{"compound": "Ni5In", "space_group": "P-62m", "method": "DFT-PBEsol", "average DOS within approximately ±0.2 eV of the Fermi level [states/eV per atom]": 1.381, "spin polarisation in the vicinity of the Fermi level [%]": -53.17, "isotropic shear modulus μ (Hill approximation) [GPa]": 64.24, "modulus of elasticity (Hill average) [GPa]": 172.6, "single-crystal elastic constant C11 [GPa]": 257.2, "single-crystal elastic constant C12 [GPa]": 147.5}